Computed values

CsCoScSe3 (space group Cmcm) by r2SCAN+rVV10 -> average volume per atom 27 Å^3/atom
Y3Co2Al3 (space group Pnma) by DFT (r2SCAN) -> average volume per atom 20 Å^3/atom
Au3Sn2 (space group P-3m1) by DFT (r2SCAN) -> average volume per atom 22 Å^3/atom
Zr3Ni2RhAl3 (space group P-62m) by DFT (r2SCAN) -> average volume per atom 16 Å^3/atom
Mn3Nb(PO4)4 (space group P1) by r2SCAN+U -> average volume per atom 12 Å^3/atom
Sr2GaSnP (space group P21/m) by r2SCAN+rVV10 -> average volume per atom 30 Å^3/atom
C15H13N3O2 (space group Pc) by r2SCAN+rVV10 -> average volume per atom 10 Å^3/atom
TaNb5Sb2 (space group P-4m2) by DFT (r2SCAN) -> average volume per atom 18 Å^3/atom